Calculations on the N(O)–H(i) center in monoclinic ZrO2 (charge -1, spin 1/2, on the O site with 3 Zr at a mean 2.09 Å, about C1 symmetry, nucleus: H with 1 N at 1.03 Å and 2 Zr at 2.41 to 2.49 Å, part of the defect, 2.41 Å from the atom with the most spin) with HSE06 (remark: this charge is never the stable one) yield an eigenvalue of A(¹H) closest to zero of 3.75 MHz, a ¹H A-tensor principal component of second-largest magnitude of 4.31 MHz and a strongest principal component of the ¹H hyperfine interaction of 10.4 MHz.
Calculations on one Xe atom on free-standing monolayer h-BN with a triangular nine-atom hole (six B and three N) whose 9 rim atoms each carry one H (at the top of the permeation barrier) with HSE06-D3(BJ) on r2SCAN+rVV10 geometries yield a calculated E_gap(Γ) for a sheet supercell of 96 atoms of 5.44 eV.
Calculations on the reaction HfCp(OMe)3 → C8H13HfO3* + H* (by C-H scission; HfCp(OMe)3 = (cyclopentadienyl)trimethoxohafnium) at a full inhibitor layer of acetylacetone (enol) (bound by Hacac → C5H7O2* + ½ H2; 2.7 per nm²), less one molecule per cell, on bare tungsten(110) (A = 1.48 nm² per cell) with r2SCAN+rVV10 (remark: not checked against measurements; from a constrained structure, not a true saddle) yield a saddle-point energy relative to the isolated reactants of -1.29 eV, a surface reaction barrier starting from the adsorbed state of 0.93 eV and a change in transition-state energy due to the inhibitor (inhibited − uninhibited, most favorable site on each) of 2.00 eV.
With ωB97M-V//r2SCAN+rVV10 with a CCSD(T) cluster correction, we obtain for the reaction O-H* + SiHMe(OEt)2 → O-SiHMe(OEt)* + EtOH (first ligand exchange) on amorphous SiO2 with 4.1 OH per nm² (1.45 nm² cell) (remark: r2SCAN+rVV10 missed its lab check on barriers; one patch of a glass that a learned potential made) a barrier height referenced to the adsorbed state of 1.35 eV, an energy of the transition state above the separated reactants of 0.05 eV and an activation energy of the reverse reaction starting from the adsorbed products of 1.35 eV.
With harmonic transition-state theory on RPBE//rev-vdW-DF2, we obtain for the reaction SiN(CH3)2* → N(CH3)2* + Si* on Ni-terminated δ-Ni2Si(100) (axes b < a < c) a log₁₀ of the forward rate constant kf (s⁻¹) at 200 °C of -0.1, a log₁₀ of the forward rate constant kf (s⁻¹) at 300 °C of 2.0 and a log₁₀ of the forward rate constant kf (s⁻¹) at 400 °C of 3.6.
With r2SCAN+rVV10, we obtain for a full inhibitor layer of butylphosphonic acid (bound by BuPO3H2 → PC4H10O3* + ½ H2) on bare molybdenum(110) (1.54 nm² surface unit cell, packing density 5.9 molecules/nm²) a largest gap diameter with the least tightly bound molecule missing of 0.2 angstrom, an A_vdW/A_surface, with A_vdW the area covered by the molecules' van der Waals spheres of 1, a D_max of the openings in the layer of 0.0 angstrom and an average layer height above the surface, taken at the molecules' uppermost atoms of 8.9 angstrom.
Calculations on Nb on Si's site in diamond cubic Si (Fd-3m) (charge +1, Nb relaxed off the site, no free-carrier scattering) with HSE06 (partly with r2SCAN force constants) + T-matrix and Boltzmann transport (remark: the same calculation in r2SCAN missed its lab check on dopants that give free carriers; rough, as it's largely extrapolated to long waves; from a small supercell, whose images affect the defect strongly) yield a lattice thermal conductivity at 300 K for a defect concentration of 1 × 10²¹ cm⁻³ of 24.0 W m-1 K-1.
Calculations on a C atom (bonded to H and 2 C, and to Ru of the surface; one of 4 alike) of intact adsorbed benzaldehyde on O(2×2)/Ru(0001) surface with hcp-site O at 1/4 ML coverage (adsorbed at an areal density of 0.99/nm²) with RPBE ΔSCF on r2SCAN+rVV10 geometries (remark: its lab check passed, but had no case like this; a bond of the surface opens) yield a C 1s BE (vs. EF, one-point calibration to experiment) of 283.95 eV.
With PBEsol ΔSCF on r2SCAN+rVV10 geometries, we obtain for a surface Rh atom (bonded to 9 Rh, and to O of the adsorbate; 0.1 Å above the adsorbate-free surface's top heavy atom) beside intact adsorbed SiMe3(OMe) on bare Rh(111) (coverage 1.01 per nm²) (remark: its lab check passed, but had no case like this) a Rh 3d5/2 BE (vs. EF, one-point calibration to experiment) of 306.91 eV and a Rh 3d5/2 core-level shift with respect to the substrate line of -0.31 eV.
With ωB97X-D3(BJ), we obtain for gaseous FeCl⁺ (quintet, cation of: iron monochloride) a zero-point energy EZP of 0.032 eV and a harm. freq. of 510 cm⁻¹.
With r2SCAN+rVV10, we obtain for a C atom (bonded to H, 2 C and Ru, and to Hf of the surface) of intact adsorbed RuCp2 on monoclinic HfO2(-111) hydroxylated to 2.3 bridged and 2.3 terminal OH groups/nm² (adsorbed at an areal density of 0.76/nm²) a C–H bond length of 1.08 angstrom, a d_C-C of 1.44 angstrom, a C–Ru bond length of 2.18 angstrom, an adsorbate–surface C–Hf bond length of 2.86 angstrom and a height relative to the topmost heavy atom of the surface before adsorption of 1.2 angstrom.
With r2SCAN-D4//ωB97X-D3(BJ), we obtain for the gas-phase dissociative ionization e⁻ + CuCl(NMe3) → Cu(NMe3) + Cl⁺ + 2 e⁻ (remark: not checked against measurements) a minimum energy thermochemically required for the reaction at 0 K of 18.06 eV.
With transition-state theory on r2SCAN+rVV10, we obtain for MoO2Cl2 adsorbed on a full inhibitor layer of ethanol (bound by EtOH + OH* → C2H5O* + H2O; 5.4 per nm²) on a-Al2O3 (7.2 OH/nm²) (lateral cell area 1.11 nm², under 10 Pa of gas) (remark: not checked against measurements; one patch of a glass that a learned potential made; the slab has a lower form; with estimated vibrations) a log10 of the equilibrium site occupancy (fraction of sites) by the intact molecule at 400 °C, neglecting reactions of -7.4.
With r2SCAN+rVV10//rev-vdW-DF2, we obtain for O-O bond scission in adsorbed O2 to give 2 O* on Ir(111) precovered by 9.7 O nm⁻² (in-plane cell area 1.03 nm²) (remark: not checked against measurements; the layer rearranges into a higher form than its reference, and a lower one may exist; the search may have missed a lower arrangement of the layer) a reaction energy for separately adsorbed reactants and products of -1.45 eV.
Calculations on wurtzite AlN with Y on 8.33% of the cation sites ((0001) film at +3% biaxial strain, one quasi-random Al44Y4N48 cell, single domain) with LDA (remark: not checked against measurements) yield a piezoelectric coefficient e33 of 2.56 C/m², a piezoelectric coefficient e31 of -0.57 C/m², a piezoelectric coefficient e15 of -0.17 C/m² and a thin-film piezoelectric stress constant e31,f (clamped) of -1.80 C/m².
Calculations on the N(O)–H(i) center in anatase TiO2 (charge +1, spin 1/2, about Cs symmetry, nucleus: Ti with 5 O at 1.87 to 1.99 Å and 1 N at 2.07 Å, 2.07 Å from the atom with the most spin, mean of 2 alike) with r2SCAN on HSE06 geometries (remark: this charge is never the stable one; in a test radical the isotropic part was over 25% off the all-electron value) yield a ⁴⁷Ti isotropic hyperfine coupling constant of 5.05 MHz and a ⁴⁷Ti anisotropic hyperfine coupling b (A∥ = a + 2b) of 0.22 MHz.
With CCSD(T)//ωB97X-D3(BJ), we obtain for dissociative electron attachment to gas-phase ReH2 yielding H⁻ and ReH (remark: not checked against measurements; a ground state's spin is unsure) a minimum energy thermochemically required for the reaction at 0 K of 1.88 eV.
Calculations on a Na(i) center in AlN (charge state +1, free-carrier scattering neglected, defect concentration 1 × 10²⁰ cm⁻³, directionally averaged) with r2SCAN + T-matrix and Boltzmann transport (remark: this method missed its lab check on dopants that give free carriers; the defect's scattering is probably a little low) yield a κph at T = 200 K of 369 W m-1 K-1, a κph at T = 400 K of 155 W m-1 K-1 and a κph at T = 600 K of 101 W m-1 K-1.
With r2SCAN-D4//PBE0-D3(BJ), we obtain for the gas-phase reaction Ru(PhEt)(chd) → Ru(chd) + PhEt (PhEt: ethylbenzene, chd: 1,3-cyclohexadiene) (remark: not checked against measurements) an enthalpy change for the reaction at 298 K of 311.9 kJ/mol.
With r2SCAN, we obtain for an O atom (bonded to 2 In and 1 Ga; 2.97 Å from the defect) at interstitial H (charge +1; as a hydroxyl; nearest metals In at 2.5 Å, In at 2.7 Å, Ga at 3.0 Å, In at 3.2 Å and In at 3.3 Å) in amorphous In-Ga-Zn oxide (In:Ga:Zn = 1:4:1) (remark: not checked against measurements; a learned potential made the glass; without the cell's charged background, about 0.2 eV higher per unit of positive charge; with the core hole its sign may differ) an initial-state chemical shift of the O 1s binding energy from its mean in the defect-free film of -0.68 eV and an initial-state ΔBE(O 1s) vs. the same atom without the defect of -0.02 eV.
Calculations on the decomposition of surface-bound SiH2CH3 to surface-bound CH3 and SiH2 on silicon-terminated tetragonal MoSi2(112) with rev-vdW-DF2 (remark: not checked against measurements) yield a reaction energy for separately adsorbed reactants and products of -0.37 eV.
Calculations on a Cl atom (bonded to Si; one of 2 alike) of intact adsorbed SiH2Cl2 on bare C54-phase TiSi2(001) (adsorbed at an areal density of 0.64/nm²) with PBEsol ΔSCF on r2SCAN+rVV10 geometries (remark: its lab check passed, but had no case like this; the thin slab distorts; the surface is metastable, as it has a lower form; at best metastable, as a reacted form is lower) yield a Cl 2p3/2 BE (vs. EF, one-point calibration to experiment) of 198.82 eV.
Calculations on gaseous IrCp(PH3) (name: (cyclopentadienyl)(phosphine)iridium) with binary-encounter-Bethe (BEB) theory on Hartree-Fock orbitals with an ωB97M-V threshold (remark: not checked against measurements; Hartree-Fock's electronic state may differ from DFT's) yield a maximum of the total ionization cross section σ_ion(E) for electron collisions of 22.2 Å² and an electron energy at the peak of the ionisation cross section of 70 eV.
Calculations on the H(i)–O(i) center in β-Si3N4 (P63/m, no. 176) (μ_tot(q = -2) = 1 μB, μ_tot(q = -3) = 0 μB, q = -3 in a metastable atomic configuration) with DD-r2SCAN (remark: one charge is never the lowest (negative U); the pair isn't bound at some charges; such values missed their lab check) yield a ΔE_rel at q = -2, initial geometry q = -3 of 2.09 eV, a mean number of phonons emitted (Huang–Rhys factor) on relaxing in charge state -2 from the charge -3 geometry of 42, an effective phonon energy at charge -2, -2/-3 configuration coordinate of 47 meV, a ΔE_rel at q = -3, initial geometry q = -2 of 1.59 eV, a mean number of phonons emitted (Huang–Rhys factor) on relaxing in charge state -3 from the charge -2 geometry of 28 and an effective phonon energy at charge -3, -2/-3 configuration coordinate of 51 meV.
With rev-vdW-DF2, we obtain for CHCHN(a) → CCHN(a) + H(a) on NiAl(110)-Al/Ni (remark: this method missed its lab check) an intrinsic activation energy of the surface step, from the adsorbed reactant of 1.00 eV.
With LAK on r2SCAN geometries, we obtain for a Ga atom (bonded to 4 O; 2.98 Å from the defect) at interstitial H (charge -1; as a hydroxyl; nearest metals Ga at 2.4 Å, Zn at 2.6 Å, Zn at 2.8 Å, In at 2.9 Å and Ga at 3.0 Å) in amorphous In-Ga-Zn oxide (In:Ga:Zn = 4:2:3) (remark: such values missed their lab check; a learned potential made the glass; metals trap two of the electrons, and in HSE06 such forms are almost never as stable as charge +1) a C_Q(⁷¹Ga) of -9.0 MHz.
With r2SCAN, we obtain for interstitial molecular O2 in amorphous indium zinc oxide (In:Zn = 2:1) (charge -2, as a peroxide ion, with O bonded to In at 2.16 Å, In at 2.22 Å, and O bonded to In at 2.21 Å, In at 2.30 Å, In at 2.35 Å) (remark: a learned potential made the glass; in a larger cell the conduction band may take its electrons) an O–O bond distance of 1.455 angstrom, a highest local vibrational mode frequency of the defect (harmonic, frozen host) of 932 cm⁻¹ and an average Bader charge of those O atoms of -0.71 e.
With harmonic transition-state theory on rev-vdW-DF2, we obtain for the reaction Cl2* → 2 Cl* on Si-terminated IrSi(011) (axes b < a < c) (remark: this method missed its lab check on barriers; no saddle, as the path falls straight to the products; a reactant or product has no intact minimum) a base-10 logarithm of the per-site reverse rate constant in s⁻¹ at 300 °C and unit coverages of -15.4.
Calculations on SiH4 on mono-H-terminated Ge(100)-(2×1), both dimer atoms carrying one H each (non-dissociative adsorption, θ = 0.78 nm⁻²) with r2SCAN+rVV10 yield a shortest nonbonded distance from Si of the adsorbed species to H of the substrate surface of 2.99 angstrom and a largest Si-H bond length change upon adsorption of 0.004 angstrom.
With r2SCAN-D4/SMD//B3LYP-D4 with no outer waters, we obtain for the aqueous conversion of [In(H2O)6]³⁺ (octahedral, singlet) to [In(H2O)8]³⁺ (square antiprismatic, singlet) (balanced by liquid water) (remark: not checked against measurements) a standard-state Gibbs free energy change (25 °C) of 18.6 kJ/mol.
With r2SCAN+rVV10, we obtain for w-GaN:B with B at 8.33% of cation sites ((0001) film, in-plane biaxial strain -3%, a single quasi-random Ga44B4N48 configuration) a crystallographic density of 6.362 g cm⁻³, an effective polar-mode frequency perpendicular to the c-axis of 616 cm⁻¹ and an effective polar phonon frequency along c of 559 cm⁻¹.
Calculations on an O-O dimer formed by self-trapped holes (peroxide, defect charge +2) in a-InGaZnO4 at a reduced mass density of 5.53 g/cm³ (mean of sites at the valence band edge, Fermi level at the conduction band edge, with respect to the perfect film) with HISS (remark: a learned potential made the glass; not checked against measurements, and a related check on crystals missed) yield an E_form, charge state +2 of 4.52 eV.